DFT results

[optB88-vdW] FeTi2S4 (space group Fd-3m): near-Fermi-level density of states (DOS, window half-width ≈ 0.4 eV) = 0.949 states/eV per atom, maximum site-projected spin moment = 2.766 μB
[LDA] tetragonal TiSiO₄ (space group I4₁/a): theoretical energy gap = 2.44 eV
[r2SCAN] tetragonal Mg₂Sc₂Ti (space group I4/mmm), +2.25% shear deformation between [001] and [110]: near-Fermi-level density of states (DOS, window half-width ≈ 0.2 eV) = 0.713 states/eV per atom, E_strain = 2.306 meV per atom, τ = 1.477 GPa
[GFN1-xTB (tight binding)] Ga6NP4As (space group P3m1): volume = 21.2 Å³/atom
[BLYP] monoclinic Ag₅BiO₅ (space group C2/m), (001) plane strained biaxially by +0.8%: theoretical energy gap = 0.00 eV
[r2SCAN+rVV10] rhombohedral WSiC₂ (space group R3m): near-Fermi-level density of states (DOS, window half-width ≈ 0.2 eV) = 0.392 states/eV per atom, average Fermi velocity = 3.491 10⁵ m/s
[PBEsol] orthorhombic Y₂FeC (space group Immm), (001) plane strained biaxially by +1%: total magnetic moment per atom = 0.21 μB per atom
[PBEsol] NpNi2Ge2 (space group I4/mmm): formation energy from the elements = -0.32 eV atom⁻¹